Computed values

I2 Sn2 Te1 (space group R-3m); r2SCAN+rVV10; volume: 37.1 Å³ per atom
ordered ZnSb1.5As0.5 (space group P41); r2SCAN; volume: 29.1 Å³ per atom